Calculated properties

[r2SCAN+rVV10] (Y, Ta)-codoped t-Hf₀.₅Zr₀.₅O₂ (P42/nmc) with dopants on 6.25% and 6.25% of cation sites, respectively, in-plane lattice fixed to the polar phase's (001) plane at 0% biaxial strain, most stable orientation of this phase, one Hf₁₄Zr₁₄Y₂Ta₂O₆₄ special quasirandom structure: mean bond distance of Ta to its bonded neighbours = 1.957 Å, mean bond distance of O to its bonded neighbours = 2.130 Å